| Crystal | System | Method | Remark | EB(O 1s) (adsorbate-free surface E_vac = 0, calibrated to one experimental line) [eV] | Binding energy offset of the oxygen 1s photoemission peak from the substrate's own peak [eV] |
|---|---|---|---|---|---|
| low-cristobalite SiO₂ (101) facet terminated by single silanols at 4.9/nm² | O atom (in C5H7CuO2; bonded to C and Cu; one of 2 alike) of the adsorbed product of the step O-H* + Cu(acac)2 → O-Cu(acac)* + Hacac, coverage 0.61 per nm² | PBEsol ΔSCF on r2SCAN+rVV10 geometries | its lab check passed, but had no case like this; the product may have lower forms | 537.96 | 0.02 |
| hydroxylated wurtzite ZnO(0001) (5.6 bridging OH/nm²) | surface O atom (bonded to 2 Zn, and to Zn of the adsorbate; 0.2 Å above the adsorbate-free surface's top heavy atom) beside the adsorbed product of the step O-ZnMe* + H2O → O-Zn(OH)* + CH4 (earlier: ZnMe2 binds at O-H and loses Me as CH4), coverage 0.92 per nm² | PBEsol ΔSCF on r2SCAN+rVV10 geometries | its lab check passed, but had no case like this; the slab has an unscreened polarization field; the slab's own field lowers the top's lines by roughly 0.2 eV against the substrate's; the product may have lower forms | 532.80 | -0.72 |